First-principles data

compound	system	method	remark	electron injection barrier at the electrode from which the polarization points away [eV]	electron barrier height for polarization directed toward the interface [eV]	EF − EV at the interface that the polarisation points away from [eV]	hole injection barrier at the electrode to which the polarization points [eV]
a shorted capacitor of polar (Pca21) Hf0.5Zr0.5O2 (001) between Ti-ended TiN(111) electrodes	8 cation planes thick, ordered alloy, rock-salt TiN strained to fit the film, abrupt single-domain model, polarization counted from cubic fluorite, with La in place of all the outermost cations and 1/2 O removed for each outermost cation at its top interface, polarized away from the top interface	r²SCAN+rVV10	the same calculation in HSE06 missed its lab check; the film became distorted at an interface	1.78	0.35	2.81	4.24
a shorted capacitor of wurtzite Al0.67Sc0.33N (0001) between Ti-ended TiN(111) electrodes	8 cation planes thick, ordered alloy with zigzag chains of the rarer cation, rock-salt TiN strained to fit the film, abrupt single-domain model, with Ru in place of the metal of the electrode's first plane at its top interface, polarized toward the top interface	HSE06 band edges on the r²SCAN+rVV10 line-up	this method missed its lab check; the electrode is strained by up to 5.6%	0.99	2.10	3.27	2.15